Simulation summary

Within DD-RSH-CAM, ThMgBr6 (C2/m) is found to have a calculated energy band gap of 5.74 eV.
Within PBEsol on HSE06 bands+SOC, Ca2LiNSe (P4/mmm) is found to have a 300 K electron mobility averaged over x, y and z of 91.17 cm2/V·s, an electron mobility perpendicular to the c axis at 300 K of 93.97 cm2/V·s and an electron mobility along the c axis at 300 K of 85.58 cm2/V·s.
Within PET-OMAD-S (machine-learned potential), Zn2Y2Cu2As3P (Cm) is found to have an average volume per atom of 18.5 Å^3/atom.
NbTi3Hf2N6 (P-6m2) was studied in r²SCAN+rVV10 (remark: doubtful: it includes the strain energy of another functional's geometry), where its E_form equals -1.82 eV per atom.
CoIrNb (P63/mmc) (+1.2% axial strain in the [11-20] direction) was studied in DFT (PBEsol), where its lowest q = 0 optical phonon frequency ν_opt (minus sign if imaginary) equals 99.79 1/cm.
Within HISS, fluorite-type lutetium dihydride (Fm-3m) (+4.5% [001]/[110] shear strain) is found to have a lowest q = 0 optical phonon frequency ν_opt (minus sign if imaginary) of 947.1 1/cm.
Within DFT (PBEsol), Ca2SrAs2 (P-3m1) (+2.4% isotropic strain within the (0001) plane) (remark: without LO-TO splitting) is found to have a highest-frequency Γ mode without LO–TO splitting of 203 1/cm.
Within r2SCAN meta-GGA, Be3Hg2MgS6 (Cm) is found to have an average distance d_avg from Be to the 4 nearest atoms of 2.148 angstrom.
Cu4NiIr (P4/mmm) was studied in DFT (PBEsol), where its incompressibility equals 206 GPa.
strontium zirconium oxide (R3c) was studied in DD-RSH-CAM, where its calculated lowest direct band-gap energy E_dir equals 6.901 eV.
Sn2HgPbSe4 (Pmmm) was studied in DFT (PBEsol), where its density of states within about 0.2 eV of the Fermi energy equals 0.164 states/eV per atom, its arithmetic mean of the Voigt and Reuss shear moduli equals 21.76 GPa, its Hill Young's modulus E_H equals 58.01 GPa, its Poisson's ratio (Voigt–Reuss–Hill average) equals 0.333, its speed of sound (longitudinal, polycrystalline) equals 3.360 km/s and its v_t (polycrystal) equals 1.680 km/s.
SnGe3Si6 (I-4m2) was studied in HSE06 hybrid DFT, where its calculated lowest direct band-gap energy E_dir equals 0.827 eV.
Within WC, V3ZrC4 (Pm-3m) (lattice fixed to that of ZrTa3C4) is found to have a density of states within about 0.2 eV of the Fermi energy of 0.689 states/eV per atom.
magnesium sulphate (Pmn21) was studied in HSE06 hybrid DFT (remark: doubtful: it includes the strain energy of another functional's geometry), where its total-energy difference E − E_Cmcm equals 32.88 meV per atom.
Mg2GeSiP4 (I-4) was studied in AK13, where its CBM effective mass equals 0.78 m_0.
Within HSE06 hybrid DFT, Zn6S5O (Pm) is found to have an average distance d_avg from O to the 4 nearest atoms of 2.090 angstrom and an average distance d_avg from S to the 4 nearest atoms of 2.335 angstrom.
Within HSE06 hybrid DFT, MgCd3O4 (Pmmm) is found to have a calculated lowest direct band-gap energy E_dir of 1.389 eV.
V2HfC2 (R-3m) was studied in PET-OMAD-S (machine-learned potential), where its E_form equals -0.62 eV per atom.
Within PET-MAD-S 1.6 (machine-learned potential), LiZr5 (P4/mmm) is found to have an average volume per atom of 22.5 Å^3/atom.
Within TPSS, InPb (P4/mmm) (on the lattice of InSn) is found to have a density of states within about 0.2 eV of the Fermi energy of 0.474 states/eV per atom and a mean magnitude of the group velocity on the Fermi surface of 11.51 10⁵ m/s.
Within DFT (PBEsol), IrCu2 (Immm) is found to have a Poisson's ratio (Voigt–Reuss–Hill average) of 0.363, a speed of sound (longitudinal, polycrystalline) of 4.721 km/s, a v_t (polycrystal) of 2.187 km/s and an elastic Debye temperature θ_D of 316.4 K.
Within DFT (PBEsol), Ga3B2NSb4 (R3m) is found to have a density of states within about 0.2 eV of the Fermi energy of 0.221 states/eV per atom.
In2Sr2Si2PN5 (P1) was studied in vdW-DF2, where its CBM effective mass equals 0.33 m_0.
Mn3ZnTe4 (R3m) was studied in SevenNet-0 (machine-learned potential) (remark: not the ground state), where its arithmetic mean of the Voigt and Reuss shear moduli equals 8.80 GPa, its Hill Young's modulus E_H equals 24.56 GPa, its elastic tensor component C11 equals 58.49 GPa, its elastic tensor component C12 equals 34.42 GPa, its elastic tensor component C13 equals 29.90 GPa and its elastic tensor component C33 equals 51.45 GPa.